DFT results

tetragonal Sc4Ir3Al (P4/mmm, no. 123); r2SCAN; magnetic moment per atom 0.02 Bohr magnetons per atom